We ran DD-PBE0 on HSE06 geometries on Nb on Hf's site next to Sr on Hf's site in monoclinic HfO2 (P21/c) (charge 0, spin 1/2, about C1 symmetry, nucleus: O with 1 O at 2.08 Å and 4 Hf at 2.19 to 2.46 Å, 2.08 Å from the atom with the most spin) (remark: this charge is never the stable one) and found that its isotropic ¹⁷O HFCC is -77.3 MHz, its ¹⁷O dipolar hyperfine coupling T (A∥ = a_iso + 2T) is -69.4 MHz, its ¹⁷O NQCC is -6.43 MHz and its local spin population from Voronoi analysis is 0.424 electrons.
We ran r²SCAN on an ordered substitutional alloy with C occupying 1/8 of the P sites in InP (F-43m, cubic) (cell formula In8P7C, SG F-43m, charge 0, shear plane (111), shear direction [11-2], other σij = 0) (remark: on a k-mesh that may miss the band edges) and found that its theoretical bandgap Eg under 36.8% shear deformation (lowest empty minus highest filled level, zero when the guest atom adds free electrons or holes) is 0.00 eV and its theoretical bandgap Eg under 38.5% shear deformation (lowest empty minus highest filled level, zero when the guest atom adds free electrons or holes) is 0.00 eV.